Calculated properties

Task: estimate the DFT (r2SCAN) result for an O atom (bonded to 2 Ga and 1 Zn; to 2 Ga and 2 Zn without the defect; 3.03 Å from the defect) at an O vacancy (charge +2; the missing O was bonded to 1 Ga and 3 Zn; nearest metals Ga at 2.1 Å, Zn at 2.7 Å, Zn at 2.8 Å, Zn at 2.9 Å and Ga at 3.2 Å) in amorphous gallium-zinc oxide (1:1 Ga:Zn) (remark: not checked against measurements; a learned potential made the glass; includes a lasting rearrangement of the glass; without the cell's charged background, about 0.2 eV higher per unit of positive charge; with the core hole its sign may differ).
Answer: initial-state O 1s binding-energy shift (relative to its element's mean in the defect-free film) -0.13 eV and initial-state O 1s binding-energy shift (relative to the same atom without the defect) -0.33 eV

Q: What does DFT (r2SCAN) give for an O atom (bonded to 1 Ga and 3 Zn; 3.89 Å from the defect) at an O vacancy (charge 0; the missing O was bonded to 2 Ga and 1 Zn; nearest metals Zn at 1.5 Å, Ga at 1.9 Å, Ga at 2.4 Å, Zn at 3.2 Å and Zn at 3.4 Å) in amorphous gallium-zinc oxide (1:2 Ga:Zn) (remark: not checked against measurements; a learned potential made the glass; with the core hole its sign may differ)?
A: The initial-state O 1s binding-energy shift (relative to its element's mean in the defect-free film) is -0.61 eV and the initial-state O 1s binding-energy shift (relative to the same atom without the defect) is 0.08 eV.

Task: estimate the DFT (r2SCAN) result for an O atom (bonded to 3 Ga; to 1 In and 3 Ga without the defect; 2.48 Å from the defect) at an O vacancy holding two H (charge 0; as two H on metals; the missing O was bonded to 3 Ga; nearest metals Ga at 1.9 Å, Ga at 2.3 Å, Ga at 2.7 Å, Ga at 3.0 Å and Ga at 3.3 Å) in amorphous In-Ga oxide (In:Ga = 1:2) (remark: not checked against measurements; a learned potential made the glass; includes a lasting rearrangement of the glass; with the core hole its sign may differ).
Answer: initial-state O 1s binding-energy shift (relative to its element's mean in the defect-free film) 0.12 eV and initial-state O 1s binding-energy shift (relative to the same atom without the defect) 0.46 eV

Task: estimate the DFT (r2SCAN) result for an O atom (of a hydroxyl; neighbours In at 2.13 Å (which has 6 O), In at 2.29 Å (5 O), In at 2.36 Å (6 O); H at 0.968 Å; 0.97 Å from the defect) at interstitial H (charge +1; as a hydroxyl; nearest metals In at 2.5 Å, In at 2.6 Å, In at 2.7 Å, In at 2.8 Å and In at 3.2 Å) in amorphous indium-zinc oxide (5:1 In:Zn) (remark: not checked against measurements; a learned potential made the glass; without the cell's charged background, about 0.2 eV higher per unit of positive charge; with the core hole its sign may differ).
Answer: initial-state O 1s binding-energy shift (relative to its element's mean in the defect-free film) 0.70 eV and initial-state O 1s binding-energy shift (relative to the same atom without the defect) 0.94 eV